Calculated properties

We ran r2SCAN on monoclinic Cu2La3Ge4 (C2/m) and found that its cell volume per atom is 22.5 Å³ per atom. When tetragonal ordered AlSb0.5P0.5 (I-42d) is calculated with r2SCAN, the cell volume per atom is 24.6 Å³ per atom. We ran r2SCAN on tetragonal RuZr3 (I-42m) and found that its cell volume per atom is 20.6 Å³ per atom. We ran HSE06+D3 on tetragonal ordered Cd0.25Zn0.75S (I-42m) and found that its cell volume per atom is 20.4 Å³ per atom. We ran r2SCAN+rVV10 on orthorhombic InPrSr2Se5 (Cmc2_1) and found that its cell volume per atom is 28.3 Å³ per atom. When orthorhombic Ho3O4I (Cmcm) is calculated with r2SCAN, the cell volume per atom is 17.5 Å³ per atom. We ran HSE06 on rhombohedral Pt4RbO8 (R-3m) and found that its cell volume per atom is 17.5 Å³ per atom. We ran r2SCAN on rhombohedral BiIn2Te (R-3m) and found that its cell volume per atom is 30.4 Å³ per atom. We ran r2SCAN+rVV10 on monoclinic CdAg2GeTe3S (Cm) and found that its cell volume per atom is 29.0 Å³ per atom. When Mg2BiN (R-3m) is calculated with r2SCANh, the cell volume per atom is 17.4 Å³ per atom. We ran r2SCAN on Sr3Ag4Ga4 (Immm) and found that its cell volume per atom is 24.2 Å³ per atom. We ran r2SCAN+U on rhombohedral MnNi3Mg3O8 (R-3m) and found that its cell volume per atom is 9.7 Å³ per atom.